Task: estimate the DFT (PBE) result for TaRuBa2O6 in P4/mmm.
Answer: electronic density of states near the Fermi level (within about 0.2 eV) 0.285 states/eV per atom, electron spin polarization in an energy window around E_F -35.50 % and maximum atom-resolved spin moment 0.580 Bohr magnetons

Q: What does r2SCAN meta-GGA give for NbTaLi2S6 in P4/m?
A: The electronic density of states near the Fermi level (within about 0.2 eV) is 0.154 states/eV per atom.

Q: What does DFT (PBEsol) give for Cu2Ga in I4/mmm?
A: The electronic density of states near the Fermi level (within about 0.2 eV) is 0.253 states/eV per atom, the mean Fermi velocity ⟨v_F⟩ is 10.69 10⁵ m/s, the elastic modulus C11 is 132.1 GPa, the elastic modulus C12 is 138.3 GPa, the elastic modulus C13 is 123.0 GPa and the elastic modulus C33 is 195.9 GPa.

Q: What does DFT (PBE) give for bismuth (Bi) in P4/nmm?
A: The electronic density of states near the Fermi level (within about 0.2 eV) is 0.565 states/eV per atom.